Simulation summary

Calculations on the (010) surface of Sr3Bi4 (Cmcm) with r2SCAN yield a surface energy of 0.4 J/m2.
Calculations on Sr23SnNb4O32 (Cm) with r2SCAN yield a shear modulus of 50 GPa and a Young's modulus of 127 GPa.
With RPA, on RPBE's structures, we obtain for Hf$_6$N$_5$(021) (C2/m) an adsorption energy of CO in the RPA of -2.40 eV.
With r2SCAN+rVV10, we obtain for Bi$_4$Sb$_3$S (Pm) a net moment of 0.0 μB/atom.
Calculations on Hf6IrN4 (Cmcm) with r2SCAN yield a volume of 14 Å³/atom.
With r2SCAN+rVV10, we obtain for MgSnP2 (I-42d) an energy of the cheapest swap of two unlike atoms of 0.94 eV.
With r2SCAN+U+rVV10, we obtain for CoMoTeO6 (P21212) a bulk modulus of 71 GPa.
Calculations on interstitial He in L12 ScAl3 (Pm-3m) with r2SCAN yield a binding energy of one added He atom of -3.02 eV, a volume that one added He atom takes up of 10.6 Å³ and a change of the cell's net moment with one He atom added of 0.00 μB.